PET-OMat-S (machine-learned potential) gives γ-MoC (P-6m2) an average volume per atom of 10.4 Å^3/atom.
PBEsol gives TiCdCu2Te4 (I-42m) (-1% uniaxial strain parallel to [110]) an average volume per atom of 28.7 Å^3/atom.
PET-OMat-S (machine-learned potential) gives GaAlCu2Co2As2 (Pm) an average volume per atom of 14.0 Å^3/atom.
PET-OMat-S (machine-learned potential) predicts that AlBNP (P3m1) ((0001)-plane biaxial strain: -2%) has an average volume per atom of 11.2 Å^3/atom.